First-principles data

We ran r²SCAN on HSE06 geometries on a cadmium atom occupying an aluminum lattice site in AlN (charge +1, spin 1, about C1 symmetry, nucleus: Al with 4 N at 1.88 to 1.89 Å, 3.81 Å from the atom with the most spin) (remark: rough, as it's sensitive to the k-mesh; the isotropic part lacks core polarization) and found that its isotropic component of the aluminum-27 hyperfine interaction is -8.00 MHz and its ²⁷Al dipolar hyperfine coupling b (A_∥ = a_iso + 2b) is 0.76 MHz.